Calculated properties

When cesium silver zinc arsenide (Cs5Ag5ZnAs4) in P2/m, no. 10 is calculated with r2SCAN+rVV10, the mean atomic volume is 34.5 A^3/atom.
When Ge3Si in P-4m2 is calculated with r2SCAN, the mean atomic volume is 22.0 A^3/atom.
We ran r2SCAN on Ca3ZrGe3TeO14 in R-3m, no. 166 and found that its mean atomic volume is 11.1 A^3/atom.
We ran r2SCAN on barium indium tin nitride (Ba2In2SnN4) in P2_1/m, no. 11 and found that its mean atomic volume is 22.0 A^3/atom.
When Cu3Si3B2 in R-3m is calculated with r2SCAN, the mean atomic volume is 13.7 A^3/atom.
We ran r2SCAN+rVV10 on scandium indium sulfide (ScIn3S6) in I-4m2, no. 119 and found that its mean atomic volume is 23.4 A^3/atom.
When AgOF in P-1, no. 2 is calculated with r2SCAN, the mean atomic volume is 15.0 A^3/atom.
We ran r2SCAN on Sr3AuPO2 in Pmm2, no. 25 and found that its mean atomic volume is 21.8 A^3/atom.